DD-PBE0 on HSE06 geometries gives Sc on Al's site next to a vacancy of Al in wurtzite AlN (space group P63mc) (charge -2, spin 1/2, about C1 symmetry, nucleus: Al with 4 N at 1.87 to 1.90 Å, 1.87 Å from the atom with the most spin, the lower in isotropic coupling's size of 2 such) an e²qQ/h of ²⁷Al of 4.00 MHz and a site spin magnetisation (Voronoi-cell integration) of 0.000 electrons.

HISS predicts that arsenic substituting for germanium in rutile germanium oxide (spin state with total moment 1 μB for defect charge 0 and 0 μB for defect charge -1) (remark: one charge is never the lowest (negative U); such values missed their lab check) has an emission bandwidth at 0 K for hole capture by a center of charge -1 of 0.71 eV.

DFT-PBEsol predicts that the band of the Si-O stretch of OH bonded to Si (mixed with the motion of the slab's own bonds; 4 modes per cell) on fully passivated Si(100)-2×1 with one OH on each dimer atom along one side of the row and one H on each along the other (lateral cell size 1.2 nm²) has an ω_harm (intensity-weighted mean) of 808 1/cm.

DFT-PBEsol gives Ni₅₄Al₃₆O₁₀ in the amorphous state (quenched from the melt) (remark: its elements have begun to separate, so it may depend on the cell's size; a learned potential made the glass) a typical spacing between each oxygen atom and the closest other oxygen atom of 2.54 Å, an O-to-closest-Al separation (typ.) of 1.79 Å, an O-to-closest-Ni separation (typ.) of 2.70 Å, a typical spacing between each aluminum atom and the closest other aluminum atom of 2.73 Å, an Al-to-closest-Ni separation (typ.) of 2.36 Å and a typical spacing between each nickel atom and the closest other nickel atom of 2.38 Å.

DFT-r2SCAN gives an O atom (bonded to 2 Ga and 1 Zn; 2.76 Å from the defect) at interstitial H (charge +1; as a hydroxyl; nearest metals Zn at 2.4 Å, Zn at 2.4 Å, Zn at 2.5 Å, Zn at 2.7 Å and In at 2.7 Å) in amorphous In-Ga-Zn oxide (In:Ga:Zn = 1:1:4) (remark: such values missed their lab check; a learned potential made the glass) a ¹⁷O quadrupolar coupling constant C_Q of 4.49 MHz and an asymmetry η_Q of the quadrupole coupling tensor of 0.73.

r2SCAN on r2SCAN+rVV10 geometries predicts that a surface Si atom (bonded to 4 Ni and Si, and to N of the adsorbate; level with the adsorbate-free surface's top heavy atom) beside intact adsorbed tBuNH2 on clean NiSi(010) surface (indexed in Pnma with b as the shortest axis) (adsorption density 0.89 nm⁻²) (remark: the thin slab distorts; the surface is metastable, as it has a lower form) has a net Bader charge of the silicon atom in the ground state of 0.76 e and a q_Bader(Si) with the core hole (hole charge included) of 0.02 e.

RPBE//rev-vdW-DF2 predicts that the elementary step CH₃CH₂OH* → CH₂CH₂OH* + H* on CH₂CHCH₂-covered Rh(111) with 3.0 preadsorbed CH₂CHCH₂ per nm² (simulation cell of 1.01 nm² in the surface plane) (remark: not checked against measurements) has an energy of reaction with all species adsorbed separately of 0.73 eV.

PBEsol on HSE06 geometries gives the complex formed by magnesium substituting for aluminum and silicon substituting for aluminum in theta-aluminium oxide (charge -1, spin 1/2, on the Al site with 4 O at a mean 1.77 Å and the Al site with 6 O at a mean 1.93 Å, about C1 symmetry, nucleus: O with 1 Si at 1.71 Å and 2 Al at 1.87 to 1.90 Å, 1.71 Å from the atom with the most spin) (remark: this charge is never the stable one) an isotropic hyperfine interaction with the oxygen-17 nucleus of -120 MHz, an anisotropic part b of the ¹⁷O hyperfine interaction (A∥ = a_iso + 2b) of -8.70 MHz, an electric quadrupole interaction constant eQV_zz/h of O-17 of 3.49 MHz and a site spin magnetisation (Voronoi-cell integration) of 0.073 electrons.